| Formula | Symmetry | System | Method | Remark | Result |
|---|---|---|---|---|---|
| Mn3Ga | Pmm2 | - | DFT (r2SCAN) | - | relative energy E_rel (reference: P63/mmc structure) 71.90 meV per atom; polycrystalline Poisson's ratio ν (Hill average) 0.220; polycrystalline longitudinal sound velocity 4.789 km s⁻¹; polycrystalline transverse sound velocity 2.870 km s⁻¹; Debye temperature derived from elastic moduli 385.7 K |
| CaHgGe | #62 | - | hybrid DFT (HSE06) | doubtful: it includes the strain energy of another functional's geometry | relative energy E_rel (reference: P63/mmc structure) 0.14 meV per atom |
| BaSn | P4/mmm | - | DFT (LDA) | doubtful: it includes the strain energy of another functional's geometry | relative energy E_rel (reference: P63/mmc structure) -108.5 meV per atom |
| CrN | P-6m2 | - | MACE-MPA-0 (machine-learned potential) | - | relative energy E_rel (reference: P63/mmc structure) 17.46 meV per atom |
| CaTl2Bi2 | #139 | - | DFT (LDA) | doubtful: it includes the strain energy of another functional's geometry | relative energy E_rel (reference: P63/mmc structure) -43.92 meV per atom |
| epsilon-indium monoselenide | - | - | optB86b-vdW | doubtful: it includes the strain energy of another functional's geometry | relative energy E_rel (reference: P63/mmc structure) -1.11 meV per atom |
| lithium peroxide | #194 | started as wurtzite | RPA@r2SCAN | - | relative energy E_rel (reference: P63/mmc structure) 548.8 meV per atom |
| WRh3 | #139 | - | DFT (LDA) | doubtful: it includes the strain energy of another functional's geometry | relative energy E_rel (reference: P63/mmc structure) 51.88 meV per atom |
| MgYAu2 | #38 | - | SCAN | doubtful: it includes the strain energy of another functional's geometry | relative energy E_rel (reference: P63/mmc structure) 100.0 meV per atom |